PBE0-D3(BJ)/SMD//B3LYP-D4 gives H2O2-mediated oxidation of the silicon model compound SiH(SiH3)2–H at the Si–H bond in aqueous solution (with 3 extra explicit solvent waters and 1 molar etchant, an alternative (concerted oxidation) to the lowest-lying pathway found) (remark: this method missed its lab check; a closed shell was kept, though an open one is lower) a Gibbs energy barrier at 25 °C (largest rise from the reactants or any minimum reached first) of 143.7 kJ/mol.
binary-encounter-Bethe (BEB) theory on Hartree-Fock orbitals with an ωB97M-V threshold gives gaseous HfEt(NMe2) (name: (dimethylamido)(ethyl)hafnium) (remark: not checked against measurements; Hartree-Fock's electronic state may differ from DFT's; the spin-orbit correction may lower a closed shell slightly too much) a peak total electron-impact ionization cross section of 19.2 Å² and an electron energy at the peak of the ionization cross section of 67 eV.
optB88-vdW//rev-vdW-DF2 predicts that splitting of chemisorbed TaI2 into adsorbed TaI and an iodine adatom on Al-terminated Al3Ta(110) (remark: the same calculation in rev-vdW-DF2 missed its lab check) has an activation barrier from the adsorbed reactant of 0.65 eV.
scalar-relativistic r2SCAN predicts that a neutral Ne atom interacting with a neutral V atom in vacuum (lowest electronic state identified) has a highest occupied orbital energy (0.9 Å apart) of -3.97 eV, a highest occupied orbital energy (1 Å apart) of -3.40 eV, a highest occupied orbital energy (1.1 Å apart) of -3.55 eV, a highest occupied orbital energy (1.2 Å apart) of -3.64 eV, a highest occupied orbital energy (1.3 Å apart) of -2.49 eV and a highest occupied orbital energy (1.4 Å apart) of -2.50 eV.
r2SCAN+rVV10 predicts that Ru (isolated adatom) on TaN (cubic phase, bare (100) surface, distorted) (not reacted with the substrate) (remark: this method missed its lab check; rests on an intact structure that is metastable against reacting with the surface; the slab's magnetism may be an artefact; a soft, vacancy-free slab, unlike the real crystal) has a binding energy against the free atom (positive if bound) of 4.48 eV.
transition-state theory on rev-vdW-DF2//r2SCAN+rVV10 predicts that the reaction Ge2H6(g) → GeH3* + GeH3* (dissociative adsorption; the two halves go to facing atoms of two dimer rows) at whichever two nearby dimer atoms give the lowest path (bare Si and bare Si) on clean Si(001)-(2×1) under +1.5% biaxial strain (2.44 nm² supercell) (remark: r2SCAN+rVV10 missed its lab check on barriers; a barrierless path may exist; a spin crossing wasn't calculated; the path was followed in a higher electronic state) has a log10 of the rate of crossing the barrier in s⁻¹ (from the gas at 1 Torr, per free site, 400 °C) of 2.2, a log10 of the rate of crossing the barrier in s⁻¹ (from the gas at 1 Torr, per free site, 600 °C) of 2.2, a log10 of the rate of crossing the barrier in s⁻¹ (from the gas at 1 Torr, per free site, 800 °C) of 2.3, a log10 of the rate of crossing the barrier in s⁻¹ (from the gas at 1 Torr, per free site, 1000 °C) of 2.4, a log10 of the rate constant of crossing the barrier in s⁻¹ (from the adsorbed state, 400 °C) of 9.4 and a log10 of the rate constant of crossing the barrier in s⁻¹ (from the adsorbed state, 600 °C) of 10.1.
DFT (LDA) gives wz-GaN:Mg,Hf with 16.7% Mg and 16.7% Hf as percentages of all cation sites (zero stress, single Ga32Mg8Hf8N48 SQS, homogeneous polarization switching via the nonpolar h-BN-like phase) (remark: not checked against measurements) a switching barrier of 218.7 meV per formula unit, an energy of the reversed state relative to the start, with the dopants left in place of -1.7 meV per formula unit and a spontaneous polarization (half the charge switched along c) of 122.7 μC/cm².
rev-vdW-DF2 gives the reaction HBr* → Br* + H* on Si-terminated C54-TiSi2(111) (remark: the saddle is mainly another motion than the bond's breaking) a Br-H distance in the transition state (breaking bond) of 1.53 Å, a magnitude of the transition state's imaginary frequency (rigid slab) of 21 cm-1, a net Bader charge on the adsorbate in the transition state of -0.18 e and a zero-point correction to the forward barrier of -0.03 eV.
r2SCAN with HSE06 band edges gives Ir substituting for Ge in ordered Ge0.25Si0.75 in P-4m2 (ordered phase of the alloy, optimal growth conditions for incorporation, chemical potentials of -1.78 eV (Ir) and 0 eV (Ge) relative to their elemental references) (remark: not checked against measurements) a formation energy with Fermi level at valence band top (charge +1) of 1.66 eV, a formation energy with Fermi level at valence band top (charge 0) of 2.16 eV, a formation energy with Fermi level at valence band top (charge -1) of 3.00 eV and a formation energy with Fermi level in mid gap of 2.12 eV.
transition-state theory on optB88-vdW//r2SCAN+rVV10 predicts that the reaction N-H* + MoCl5 → N-MoCl4* + HCl at a full inhibitor layer of pinacolborane (bound by HBpin + H* → BC6H12O2* + H2; 1.7 per nm²) on NH2/NH-terminated amorphous Si3N4 (4.3 NH2/nm², 4.3 NH/nm²) (in-plane cell area 1.16 nm², pressure of the gas 10 Pa) (remark: not checked against measurements; its edge-sharing tetrahedra may be unusually reactive; one patch of a glass that a learned potential made; the slab has a lower form; with estimated vibrations) has a Arrhenius activation energy of the reaction from the adsorbed state (400 °C) of 0.87 eV, a log10 of the rate constant of the reaction from the adsorbed state in s⁻¹ (400 °C) of 5.1 and a log10 of the reaction probability per collision (400 °C) of -4.3.
rev-vdW-DF2//r2SCAN+rVV10 predicts that the etch step *TiCl2 + *Cl → TiCl3(g) (the Ti is an adatom, and takes Cl from the terrace) on Cl-covered Ti(0001) (0.8 Cl atoms per nm² on the terrace) (1.19 nm² supercell) (remark: not checked against measurements; its electronic state is in doubt; r2SCAN+rVV10's magnetism here may be an artefact) has a reaction energy (to the adsorbed product in its lowest form found) of 0.34 eV.
ωB97X-D3(BJ) gives the homogeneous gas-phase protolytic reaction between TiI4 and CH3OH producing Ti(CH3O)I3 and HI a reaction entropy at 298 K and 1 bar of 10.5 J/(mol K) and a zero-point contribution to the reaction enthalpy of -12.7 kJ/mol.
transition-state theory on PBE0-D3(BJ) predicts that the gas-phase reaction Ta(NMe2)5 + NH3 → Ta(NH2)(NMe2)4 + HNMe2 (remark: not checked against measurements; the barrier from the reactants' complex may be much higher) has a log10 of the rate per molecule in s⁻¹ under 100 Pa of the co-reactant (200 °C) of -0.6, a log10 of the rate per molecule in s⁻¹ under 100 Pa of the co-reactant (300 °C) of -0.2 and a log10 of the rate per molecule in s⁻¹ under 100 Pa of the co-reactant (400 °C) of 0.0.
transition-state theory on HSE06-D3(BJ)//r2SCAN+rVV10 gives WCl5 adsorbed on a full inhibitor layer of bis(dimethylamino)dimethylsilane (bound by SiMe2(NMe2)2 + H* → SiC4H12N* + C2H7N; 2.1 per nm²), less one molecule per cell, on amorphous SiO2 with 4.1 OH/nm² (surface cell area 1.45 nm²) (remark: not checked against measurements; a better pose may have been missed; one patch of a glass that a learned potential made; the reference layer relaxed to a lower form; the slab has a lower form; with estimated vibrations) a Arrhenius activation energy of molecular desorption (400 °C) of 0.95 eV, a log10 of the rate constant of molecular desorption in s⁻¹ (250 °C) of 8.4, a log10 of the rate constant of molecular desorption in s⁻¹ (400 °C) of 10.5 and a log10 of the rate constant of molecular desorption in s⁻¹ (550 °C) of 11.8.
HSE06 (relaxed in HSE06) gives N on O's site in amorphous In-Ga-Zn oxide (In:Ga:Zn = 3:1:2) (at an O site originally bonded to Ga at 1.88 Å, Zn at 1.98 Å, In at 2.11 Å, In at 2.27 Å) (remark: a learned potential made the glass; not checked against measurements, and a related check on crystals missed; one site in one model; may include the glass's own relaxation; a lower form of another sort isn't counted) a transition level below conduction band (+1/0) of 0.47 eV, a transition level below conduction band (0/-1) of 1.43 eV, a transition level above valence band (+1/0) of 1.75 eV and a transition level above valence band (0/-1) of 0.79 eV.
harmonic transition-state theory on rev-vdW-DF2 gives MoF* → Mo* + F* on hexagonal MoSi2(10-11) (Si-terminated) (remark: this method missed its lab check on barriers; the saddle has no imaginary mode on a rigid slab; an earlier saddle may be higher) a log10 of the forward rate constant in s⁻¹ (200 °C) of 1.2, a log10 of the forward rate constant in s⁻¹ (300 °C) of 3.2, a log10 of the forward rate constant in s⁻¹ (400 °C) of 4.6 and a log10 of the backward rate constant in s⁻¹ (300 °C, per site at unit coverages) of 8.6.